Computed values

[DFT (PBEsol)] Bi2AsTe (R-3m): formation enthalpy = -0.05 eV atom⁻¹
[hybrid DFT (HSE06)] tetragonal ordered K0.75Rb0.25Cl2F (I4/mmm, no. 139): formation enthalpy = -1.40 eV atom⁻¹
[MACE-MPA-0 (machine-learned potential)] triclinic Al2AsGa2In2Sb5 (P1, no. 1): formation enthalpy = -0.17 eV atom⁻¹
[MACE-MPA-0 (machine-learned potential)] cubic Cr3Fe16MoRh4 (P-43m, no. 215): formation enthalpy = 0.03 eV atom⁻¹
[WC] Mg2CdSc6In3 (C2/m) (remark: doubtful: it includes the strain energy of another functional's geometry): formation enthalpy = -0.35 eV atom⁻¹
[hybrid DFT (HSE06)] orthorhombic In3Sr2 (Fdd2, no. 43) (remark: doubtful: it includes the strain energy of another functional's geometry): formation enthalpy = -0.47 eV atom⁻¹
[DFT-LDA] orthorhombic ordered Cd0.75Zn0.25S0.5Se0.5 (Amm2, no. 38) (remark: doubtful: it includes the strain energy of another functional's geometry): formation enthalpy = -0.53 eV atom⁻¹
[DFT (PBEsol)] monoclinic Ni2Sc2Zr3 (C2/m, no. 12): formation enthalpy = -0.27 eV atom⁻¹
[rVV10] orthorhombic Ca5LiSnZn5 (Imm2, no. 44) (remark: doubtful: it includes the strain energy of another functional's geometry): formation enthalpy = -0.31 eV atom⁻¹
[DFT (PBEsol)] Cr2NiCN (Cmc21): formation enthalpy = -0.18 eV atom⁻¹
[DFT (PBEsol)] rhombohedral Al2Bi5Ga4P (R3, no. 146): formation enthalpy = 0.05 eV atom⁻¹
[rVV10] triclinic cobalt(II) hexafluoroantimonate (P-1, no. 2), two-dimensional (2D) nanosheet, 1L nanosheet: formation enthalpy = -2.19 eV atom⁻¹
[BLYP] Ni3AlZn2Ga (C2/m) (remark: doubtful: it includes the strain energy of another functional's geometry): formation enthalpy = -0.30 eV atom⁻¹
[hybrid DFT (HSE06)] tetragonal AuBa2Mg (P4/mmm, no. 123) (remark: doubtful: it includes the strain energy of another functional's geometry): formation enthalpy = -0.34 eV atom⁻¹
[optPBE-vdW] triclinic ordered MgZr0.75Ti0.25O3 (P-1, no. 2) (remark: doubtful: it includes the strain energy of another functional's geometry): formation enthalpy = -3.25 eV atom⁻¹
[MACE-MPA-0 (machine-learned potential)] monoclinic KO6ScTi2 (C2/c, no. 15): formation enthalpy = -3.11 eV atom⁻¹
[DFT-LDA] NbTe2 (P-6m2), sheet, 1 layer (remark: doubtful: it includes the strain energy of another functional's geometry): formation enthalpy = -0.36 eV atom⁻¹
[DFT (r2SCAN)] orthorhombic AsNa6O12Rb3Sb2 (I222, no. 23): formation enthalpy = -1.82 eV atom⁻¹
[DFT (PBEsol)] orthorhombic CdHg2S3 (Cmc2_1, no. 36): formation enthalpy = -0.34 eV atom⁻¹
[hybrid DFT (HSE06)] orthorhombic ordered CaNi2Al1.5Ga0.5 (C222, no. 21) (remark: doubtful: it includes the strain energy of another functional's geometry): formation enthalpy = -0.40 eV atom⁻¹
[hybrid DFT (HSE06)] trigonal Ag3ScZn8 (P3m1, no. 156): formation enthalpy = -0.13 eV atom⁻¹
[PET-OMat-S (machine-learned potential)] monoclinic ordered Zn0.1Cd0.3Hg0.6S0.2Te0.8 (Cm, no. 8): formation enthalpy = -0.29 eV atom⁻¹
[rMS-RPBEl] monoclinic NiSi3Zr3 (C2/m, no. 12) (remark: doubtful: it includes the strain energy of another functional's geometry): formation enthalpy = -0.94 eV atom⁻¹
[AM05] tetragonal Ge2TaZr2 (P4/mbm, no. 127) (remark: doubtful: it includes the strain energy of another functional's geometry): formation enthalpy = -0.79 eV atom⁻¹